Simulation summary

Crystal & Space group & Case & Method & Remark & Result \\
\hline
cubic columbium (Nb) & Im$\bar{3}$m & Pd$_\text{Nb}$ center, site fraction 1/32 & WC & doubtful: it includes the strain energy of another functional's geometry & substitution energy -0.74 eV \\
monoclinic Cd$_5$S$_3$Te$_2$ & Cm & P$_\text{S}$ center (site 2 of 3), site fraction 1/9 & GGA-PBEsol & doubtful & net spin moment of the cell 0.468 μB; largest spin moment on one atom 0.083 μB \\